Simulation summary

SrHgBr4 in I41/a
functional: r2SCAN+rVV10
nearest-neighbour Hg–Br distance: 2.65 Å
nearest-neighbour Sr–Br distance: 3.11 Å

CuC4N10H10Br2 in P-1
functional: r2SCAN+rVV10
nearest-neighbour N–H distance: 1.02 Å
nearest-neighbour C–H distance: 1.09 Å
N–N nearest-neighbor distance: 1.30 Å
nearest-neighbour C–N distance: 1.33 Å
nearest-neighbour Cu–N distance: 1.96 Å
nearest-neighbour Cu–Br distance: 2.48 Å

ZrTiCo2 in P4/mmm
functional: DFT (r2SCAN)
nearest-neighbour Ti–Co distance: 2.61 Å
nearest-neighbour Zr–Co distance: 2.77 Å

SrCaPu2Te4 in P2/m
functional: r2SCAN+rVV10
nearest-neighbour Pu–Te distance: 3.17 Å
nearest-neighbour Ca–Te distance: 3.20 Å
nearest-neighbour Sr–Te distance: 3.25 Å

C10H15N9Zn in P-1
functional: r2SCAN+rVV10
nearest-neighbour C–H distance: 1.08 Å
N–N nearest-neighbor distance: 1.16 Å
nearest-neighbour C–N distance: 1.27 Å
nearest-neighbour Zn–N distance: 1.98 Å

C18H10Cl8CuF4N2S2 in P-1
functional: r2SCAN+rVV10
nearest-neighbour H–C distance: 1.08 Å
nearest-neighbour C–F distance: 1.33 Å
nearest-neighbour N–C distance: 1.34 Å
C–C nearest-neighbor distance: 1.38 Å
nearest-neighbour C–Cl distance: 1.77 Å
nearest-neighbour C–S distance: 1.77 Å

CaAl4Se7 in Pmn21
functional: r2SCAN+rVV10
nearest-neighbour Al–Se distance: 2.36 Å
nearest-neighbour Ca–Se distance: 2.88 Å

SrCa2F7 in Cm
functional: DFT (r2SCAN)
F–F nearest-neighbor distance: 2.16 Å
nearest-neighbour Ca–F distance: 2.29 Å
nearest-neighbour Sr–F distance: 2.44 Å

NdV2O6(IO3) in Pbcm
functional: DFT (r2SCAN)
nearest-neighbour V–O distance: 1.63 Å
nearest-neighbour I–O distance: 1.79 Å
nearest-neighbour Nd–O distance: 2.40 Å

Ca5Ge2P in Pbam
functional: DFT (r2SCAN)
nearest-neighbour Ca–P distance: 2.79 Å
nearest-neighbour Ca–Ge distance: 3.10 Å

SrCuAs2 in Cmcm
functional: DFT (r2SCAN)
nearest-neighbour Cu–As distance: 2.45 Å
nearest-neighbour Sr–As distance: 3.21 Å

Ti4TaB6 in Cmmm
functional: DFT (r2SCAN)
B–B nearest-neighbor distance: 1.79 Å
nearest-neighbour Ti–B distance: 2.33 Å
nearest-neighbour Ta–B distance: 2.42 Å

CsAuSeS2 in C2/c
functional: r2SCAN+rVV10
nearest-neighbour Se–S distance: 2.25 Å
nearest-neighbour Au–S distance: 2.30 Å
nearest-neighbour Cs–S distance: 3.46 Å

U2Ni3CuSi4 in P-4m2
functional: DFT (r2SCAN)
nearest-neighbour Ni–Si distance: 2.28 Å
nearest-neighbour Cu–Si distance: 2.37 Å
nearest-neighbour U–Si distance: 3.05 Å

YMgNi in P-62m
functional: DFT (r2SCAN)
nearest-neighbour Mg–Ni distance: 2.63 Å
nearest-neighbour Y–Ni distance: 2.94 Å

K2GeVF6 in P-1
functional: r2SCAN+U
nearest-neighbour V–F distance: 2.08 Å
nearest-neighbour Ge–F distance: 2.21 Å
nearest-neighbour K–F distance: 2.70 Å

YSe3O9 in Cc
functional: DFT (r2SCAN)
nearest-neighbour Se–O distance: 1.61 Å
nearest-neighbour Y–O distance: 2.22 Å

YSc3Mg12 in P4/mmm
functional: DFT (r2SCAN)
Mg–Mg nearest-neighbor distance: 3.17 Å
nearest-neighbour Sc–Mg distance: 3.17 Å
nearest-neighbour Y–Mg distance: 3.24 Å

C4H4N4Cl2 in P21/c
functional: r2SCAN+rVV10
nearest-neighbour H–N distance: 1.01 Å
nearest-neighbour C–N distance: 1.31 Å
nearest-neighbour C–Cl distance: 1.74 Å

CaPdAl9 in P63/mmc
functional: DFT (r2SCAN)
nearest-neighbour Pd–Al distance: 2.56 Å
nearest-neighbour Ca–Al distance: 3.34 Å

Ca6La2Mn7CrO24 in P-1
functional: r2SCAN+U
nearest-neighbour Mn–O distance: 1.87 Å
nearest-neighbour Cr–O distance: 1.97 Å
nearest-neighbour Ca–O distance: 2.30 Å
nearest-neighbour La–O distance: 2.41 Å

FeMoTe2 in P3m1
functional: r2SCAN+rVV10
nearest-neighbour Fe–Mo distance: 2.41 Å
nearest-neighbour Fe–Te distance: 2.50 Å

V2Pd3 in Cmcm
functional: DFT (r2SCAN)
nearest-neighbour V–Pd distance: 2.66 Å

K2VF6 in C2/m
functional: r2SCAN+U
nearest-neighbour V–F distance: 1.84 Å
nearest-neighbour K–F distance: 2.80 Å

ZrZn2Al5 in I4/mmm
functional: DFT (r2SCAN)
nearest-neighbour Zn–Al distance: 2.75 Å
nearest-neighbour Zr–Al distance: 2.79 Å

BaCu2Al5 in Immm
functional: DFT (r2SCAN)
nearest-neighbour Cu–Al distance: 2.36 Å
nearest-neighbour Ba–Cu distance: 3.36 Å

YNi3ZnB in P6/mmm
functional: DFT (r2SCAN)
nearest-neighbour Ni–B distance: 2.01 Å
nearest-neighbour Ni–Zn distance: 2.50 Å
nearest-neighbour Y–Ni distance: 2.89 Å
nearest-neighbour Y–Zn distance: 2.94 Å

MnNi3Ga2 in P-3m1
functional: DFT (r2SCAN)
nearest-neighbour Ni–Ga distance: 2.45 Å
nearest-neighbour Mn–Ni distance: 2.51 Å

AgPtO2 in P2/m
functional: DFT (r2SCAN)
nearest-neighbour Pt–O distance: 2.02 Å
nearest-neighbour Ag–O distance: 2.14 Å

NiRuZnGe in F-43m
functional: DFT (r2SCAN)
nearest-neighbour Ni–Ge distance: 2.54 Å
nearest-neighbour Ni–Zn distance: 2.54 Å
nearest-neighbour Ru–Zn distance: 2.54 Å

Sc3Ru3AlGe2 in P-62m
functional: DFT (r2SCAN)
nearest-neighbour Ru–Al distance: 2.49 Å
nearest-neighbour Ru–Ge distance: 2.64 Å
nearest-neighbour Sc–Ge distance: 2.74 Å

KBS3 in P21/c
functional: DFT (r2SCAN)
nearest-neighbour B–S distance: 1.90 Å
nearest-neighbour K–S distance: 3.28 Å